Within HISS, an As interstitial defect (As_i) in diamond cubic Si (net spin 0 μB at charge +1 and 1 μB at charge 0) (remark: such values missed their lab check) is found to have a reorganization energy in charge state +1, from the optimized geometry of charge state 0 of 0.29 eV and a reorganization energy in charge state 0, from the optimized geometry of charge state +1 of 0.44 eV.

Within r²SCAN, Ge incorporated on the N sublattice (GeN) in beta-Si3N4 (on the N site with 3 Si neighbours at a mean 1.73 Å, net spin 0 μB at charge +1 and 1 μB at charge 0) (remark: one charge is never the lowest (negative U); such values missed their lab check) is found to have a reorganization energy in charge state +1, from the optimized geometry of charge state 0 of 0.97 eV, a Huang–Rhys factor for lattice relaxation after the charge-state change 0 → +1, evaluated in charge state +1 of 26, an effective phonon frequency ħΩ for charge state +1 in the +1/0 configuration coordinate diagram of 31 meV, a reorganization energy in charge state 0, from the optimized geometry of charge state +1 of 1.36 eV, a Huang–Rhys factor for lattice relaxation after the charge-state change +1 → 0, evaluated in charge state 0 of 47 and an effective phonon frequency ħΩ for charge state 0 in the +1/0 configuration coordinate diagram of 25 meV.

Within HSE06, a vacancy of Ga in beta-Ga2O3 (C2/m) (on the Ga site with 4 O neighbours at a mean 1.84 Å, net spin 2 μB at charge -1 and 1 μB at charge -2, in a metastable form at charge -1) (remark: one charge is never the lowest (negative U); such values missed their lab check) is found to have a reorganization energy in charge state -1, from the optimized geometry of charge state -2 of 1.09 eV, a Huang–Rhys factor for lattice relaxation after the charge-state change -2 → -1, evaluated in charge state -1 of 26, an effective phonon frequency ħΩ for charge state -1 in the -1/-2 configuration coordinate diagram of 35 meV, a reorganization energy in charge state -2, from the optimized geometry of charge state -1 of 1.35 eV, a Huang–Rhys factor for lattice relaxation after the charge-state change -1 → -2, evaluated in charge state -2 of 30 and an effective phonon frequency ħΩ for charge state -2 in the -1/-2 configuration coordinate diagram of 40 meV.

Within DD-r2SCAN, Br incorporated on the O sublattice (BrO) in monoclinic HfO2 (on the O site with 3 Hf neighbours at a mean 2.08 Å, net spin 0 μB at charge +1 and 1 μB at charge 0) (remark: from an extrapolated curve; such values missed their lab check) is found to have a reorganization energy in charge state 0, from the optimized geometry of charge state +1 of 0.78 eV and a Huang–Rhys factor for lattice relaxation after the charge-state change +1 → 0, evaluated in charge state 0 of 20.

Within r²SCAN, Pt incorporated on the Hf sublattice (PtHf) in ZrHfO4 (#7) (net spin 1 μB at charge +1 and 0 μB at charge 0) (remark: from an extrapolated curve; such values missed their lab check) is found to have a reorganization energy in charge state +1, from the optimized geometry of charge state 0 of 0.71 eV and a Huang–Rhys factor for lattice relaxation after the charge-state change 0 → +1, evaluated in charge state +1 of 16.

Within DD-r2SCAN, Ta incorporated on the Si sublattice (TaSi) in 4H-SiC (#186) (on the quasi-cubic site of Si, net spin 0 μB at charge +1 and 1 μB at charge 0) (remark: such values missed their lab check) is found to have a reorganization energy in charge state +1, from the optimized geometry of charge state 0 of 0.39 eV, a Huang–Rhys factor for lattice relaxation after the charge-state change 0 → +1, evaluated in charge state +1 of 9.9, an effective phonon frequency ħΩ for charge state +1 in the +1/0 configuration coordinate diagram of 32 meV, a reorganization energy in charge state 0, from the optimized geometry of charge state +1 of 0.34 eV, a Huang–Rhys factor for lattice relaxation after the charge-state change +1 → 0, evaluated in charge state 0 of 9.2 and an effective phonon frequency ħΩ for charge state 0 in the +1/0 configuration coordinate diagram of 30 meV.

Within DD-r2SCAN, Al incorporated on the Zr sublattice (AlZr) in monoclinic ZrO2 (net spin 2 μB at charge +1 and 1 μB at charge 0) (remark: the same atoms are lower as another defect; from an extrapolated curve; such values missed their lab check) is found to have a reorganization energy in charge state +1, from the optimized geometry of charge state 0 of 1.14 eV and a Huang–Rhys factor for lattice relaxation after the charge-state change 0 → +1, evaluated in charge state +1 of 27.

Within DD-r2SCAN, the complex formed by Mg incorporated on the Zn sublattice and a missing O atom (MgZn–VO) in ZnGaInO4 (#10) (with its cations ordered, on the O site with 3 In + 1 Zn neighbours at a mean 2.12 Å, net spin 0 μB at charge +2 and 1 μB at charge +1) (remark: one charge is never the lowest (negative U); the pair isn't bound at some charges; from an extrapolated curve; such values missed their lab check) is found to have a reorganization energy in charge state +1, from the optimized geometry of charge state +2 of 0.93 eV and a Huang–Rhys factor for lattice relaxation after the charge-state change +2 → +1, evaluated in charge state +1 of 38.

Within r²SCAN, Cd incorporated on the Al sublattice (CdAl) in wurtzite AlN (net spin 2 μB at charge +1 and 1 μB at charge 0) (remark: such values missed their lab check) is found to have a reorganization energy in charge state +1, from the optimized geometry of charge state 0 of 0.36 eV, a Huang–Rhys factor for lattice relaxation after the charge-state change 0 → +1, evaluated in charge state +1 of 5.5, an effective phonon frequency ħΩ for charge state +1 in the +1/0 configuration coordinate diagram of 44 meV, a reorganization energy in charge state 0, from the optimized geometry of charge state +1 of 0.40 eV, a Huang–Rhys factor for lattice relaxation after the charge-state change +1 → 0, evaluated in charge state 0 of 5.8 and an effective phonon frequency ħΩ for charge state 0 in the +1/0 configuration coordinate diagram of 50 meV.

Hg incorporated on the Si sublattice (HgSi) in α-quartz SiO2 (net spin 1 μB at charge -1 and 0 μB at charge -2, in a metastable form at charge -1) was studied in DD-r2SCAN (remark: such values missed their lab check), where its reorganization energy in charge state -1, from the optimized geometry of charge state -2 equals 1.42 eV, its Huang–Rhys factor for lattice relaxation after the charge-state change -2 → -1, evaluated in charge state -1 equals 78, its effective phonon frequency ħΩ for charge state -1 in the -1/-2 configuration coordinate diagram equals 14 meV, its reorganization energy in charge state -2, from the optimized geometry of charge state -1 equals 1.66 eV, its Huang–Rhys factor for lattice relaxation after the charge-state change -1 → -2, evaluated in charge state -2 equals 93 and its effective phonon frequency ħΩ for charge state -2 in the -1/-2 configuration coordinate diagram equals 15 meV.

A Rh interstitial defect (Rh_i) in hexagonal GaN (net spin 2 μB at charge +1 and 1 μB at charge 0) was studied in r²SCAN (remark: from an extrapolated curve; such values missed their lab check), where its reorganization energy in charge state 0, from the optimized geometry of charge state +1 equals 2.03 eV.

A missing Ge atom (VGe) in zinc-blende SiGe (#216) (an ordered alloy, net spin 2 μB at charge -2 and 1 μB at charge -3) was studied in HISS (remark: the same atoms are lower as another defect; the spin is unsure; it has rearranged away from the named sites; such values missed their lab check), where its reorganization energy in charge state -3, from the optimized geometry of charge state -2 equals 0.98 eV.

Within HISS, Ir on Al's site in alpha-Al2O3 (R-3c) (net spin 3 μB at charge +3 and 2 μB at charge +2) (remark: such values missed their lab check) is found to have a reorganization energy in charge state +3, from the optimized geometry of charge state +2 of 1.04 eV, a Huang–Rhys factor for lattice relaxation after the charge-state change +2 → +3, evaluated in charge state +3 of 13, an effective phonon frequency ħΩ for charge state +3 in the +3/+2 configuration coordinate diagram of 70 meV, a reorganization energy in charge state +2, from the optimized geometry of charge state +3 of 1.07 eV, a Huang–Rhys factor for lattice relaxation after the charge-state change +3 → +2, evaluated in charge state +2 of 13 and an effective phonon frequency ħΩ for charge state +2 in the +3/+2 configuration coordinate diagram of 71 meV.

Substitutional Hf (HfC) in cubic diamond (C) (net spin 0 μB at charge 0 and 1 μB at charge -1) was studied in DD-r2SCAN (remark: such values missed their lab check), where its reorganization energy in charge state 0, from the optimized geometry of charge state -1 equals 0.04 eV, its Huang–Rhys factor for lattice relaxation after the charge-state change -1 → 0, evaluated in charge state 0 equals 1.9, its effective phonon frequency ħΩ for charge state 0 in the 0/-1 configuration coordinate diagram equals 19 meV, its reorganization energy in charge state -1, from the optimized geometry of charge state 0 equals 0.65 eV, its Huang–Rhys factor for lattice relaxation after the charge-state change 0 → -1, evaluated in charge state -1 equals 35 and its effective phonon frequency ħΩ for charge state -1 in the 0/-1 configuration coordinate diagram equals 18 meV.